{"compound": "SiI2OCH(CH2N(CH3)2)(CH3) on Ni/Si-terminated NiSi (010) in the b < a < c axis setting", "method": "r2SCAN+rVV10//rev-vdW-DF2", "remark": "the same calculation in rev-vdW-DF2 missed its lab check; the surface itself rearranges", "formation energy (against CH4(g), NH3(g), H2O(g), SiH4(g), HI(g) and H2(g)) [eV]": -0.15}
{"compound": "reaction Al(iPr-amd)(C2H5)* → Al(C2H5)* + iPr-amd* on Al/Cu-terminated θ-CuAl2(101)", "system": "iPr-amd: N,N'-diisopropylacetamidinate", "method": "RPBE//rev-vdW-DF2", "remark": "this method puts whole depositions too far uphill", "ΔE_r (each adsorbed species calculated separately) [eV]": 0.27}
{"compound": "Cu-for-Ta substitution at the (10-12) twin interface in WC-type TaN", "system": "0.69 nm² per solute atom", "method": "r²SCAN", "remark": "not checked against measurements", "Rice-Wang embrittlement energy per solute atom, signed negative for embrittlers and positive for cohesion enhancers, solute not redistributed after cleavage [eV]": 0.86, "ΔW_sep per unit area, no solute redistribution after cleavage [J m⁻²]": 0.20, "solute segregation energy to the free surface of TaN, substitutional bulk reference, no migration to another surface site after cleavage (negative favours segregation) [eV]": -1.05}
{"compound": "DB_Si (back-bonded to 1 Ge + 1 O + 1 Si) in the near-interface region of SiO2/Si0.5Ge0.5(001) with Si0.5Ge0.5 strained in plane to Si", "system": "0.7 Å into the Si0.5Ge0.5 from interface 2, total charge 0, reaction: Si• + HF → Si-F + H", "method": "HSE", "remark": "one path at one site in one model; the released atom ends up bonded, not free; an end point may not be fully relaxed; the path dips below its end; not checked against measurements", "formation energy of the final state from the neutral dangling bond and gas-phase HF [eV]": -0.40}